Simulation summary

Q: What does r²SCAN shifted to the HSE06 gap give for CdCs₂O₄Zn₂ [C2/m, monoclinic]?
A: The onset of direct absorption at 1 per μm is 3.33 eV, the calculated onset above band gap is 0.53 eV, the onset of direct absorption at 10 per μm is 4.17 eV, the direct absorption at 589 nm is 0.00 per μm and the efficiency of an ideal solar cell 0.5 μm thick by direct absorption is 2.1 %.

Task: estimate the r²SCAN shifted to the HSE06 gap result for Ba₂BiO₅Rb [Immm, orthorhombic].
Answer: onset of direct absorption at 1 per μm 3.27 eV, calculated onset above band gap 0.37 eV, onset of direct absorption at 10 per μm 3.70 eV, direct absorption at 589 nm 0.00 per μm and efficiency of an ideal solar cell 0.5 μm thick by direct absorption 2.4 %

Q: What does r²SCAN+rVV10 shifted to the HSE06 gap give for Na2SrHgBr6 [R3]?
A: The onset of direct absorption at 1 per μm is 3.63 eV, the calculated onset above band gap is 0.15 eV, the onset of direct absorption at 10 per μm is 3.86 eV, the direct absorption at 589 nm is 0.00 per μm and the efficiency of an ideal solar cell 0.5 μm thick by direct absorption is 0.8 %.

Task: estimate the r²SCAN+rVV10 shifted to the HSE06 gap result for C₃H₅N₅O₆ [P-1, triclinic].
Answer: onset of direct absorption at 1 per μm 3.69 eV, calculated onset above band gap 0.04 eV, onset of direct absorption at 10 per μm 3.73 eV, direct absorption at 589 nm 0.00 per μm and efficiency of an ideal solar cell 0.5 μm thick by direct absorption 0.6 %

Q: What does r²SCAN+U shifted to the HSE06 gap give for As₂Ba₂MnO₈ [P-1, triclinic]?
A: The onset of direct absorption at 1 per μm is 4.64 eV, the calculated onset above band gap is 0.86 eV, the onset of direct absorption at 10 per μm is 6.27 eV, the direct absorption at 589 nm is 0.00 per μm and the efficiency of an ideal solar cell 0.5 μm thick by direct absorption is 0.0 %.

Task: estimate the r²SCAN shifted to the HSE06 gap result for BaO₁₂Sr₃Ti₄ [I4mm, tetragonal].
Answer: onset of direct absorption at 1 per μm 3.81 eV, calculated onset above band gap 0.47 eV, onset of direct absorption at 10 per μm 4.16 eV, direct absorption at 589 nm 0.00 per μm and efficiency of an ideal solar cell 0.5 μm thick by direct absorption 0.2 %

Q: What does r²SCAN+rVV10 shifted to the HSE06 gap give for C13H21NO4S [C2]?
A: The onset of direct absorption at 1 per μm is 6.89 eV, the calculated onset above band gap is 0.35 eV, the onset of direct absorption at 10 per μm is 8.31 eV, the direct absorption at 589 nm is 0.00 per μm and the efficiency of an ideal solar cell 0.5 μm thick by direct absorption is 0.0 %.

Task: estimate the r²SCAN+rVV10 shifted to the HSE06 gap result for Cs3GeAsSe5 [P21/c].
Answer: onset of direct absorption at 1 per μm 2.79 eV, calculated onset above band gap 0.05 eV, onset of direct absorption at 10 per μm 3.05 eV, direct absorption at 589 nm 0.00 per μm and efficiency of an ideal solar cell 0.5 μm thick by direct absorption 7.1 %

Q: What does r²SCAN+rVV10 shifted to the HSE06 gap give for Cl₆In₂LaLi [C2/m, monoclinic]?
A: The onset of direct absorption at 1 per μm is 3.92 eV, the calculated onset above band gap is 0.15 eV, the onset of direct absorption at 10 per μm is 4.43 eV, the direct absorption at 589 nm is 0.00 per μm and the efficiency of an ideal solar cell 0.5 μm thick by direct absorption is 0.1 %.

Q: What does r²SCAN shifted to the HSE06 gap give for F₁₂Hf₃K₂O [R-3m, rhombohedral]?
A: The onset of direct absorption at 1 per μm is 8.53 eV, the calculated onset above band gap is 0.01 eV, the onset of direct absorption at 10 per μm is 8.53 eV, the direct absorption at 589 nm is 0.00 per μm and the efficiency of an ideal solar cell 0.5 μm thick by direct absorption is 0.0 %.

Task: estimate the r²SCAN+U shifted to the HSE06 gap result for F₇O₅V₄ [P1, triclinic].
Answer: onset of direct absorption at 1 per μm 3.16 eV, calculated onset above band gap 0.11 eV, onset of direct absorption at 10 per μm 3.69 eV, direct absorption at 589 nm 0.00 per μm and efficiency of an ideal solar cell 0.5 μm thick by direct absorption 2.4 %

Task: estimate the r²SCAN+rVV10 shifted to the HSE06 gap result for C₁₃H₁₆N₄O₂ [P-1, triclinic].
Answer: onset of direct absorption at 1 per μm 3.67 eV, calculated onset above band gap 0.06 eV, onset of direct absorption at 10 per μm 3.74 eV, direct absorption at 589 nm 0.00 per μm and efficiency of an ideal solar cell 0.5 μm thick by direct absorption 0.7 %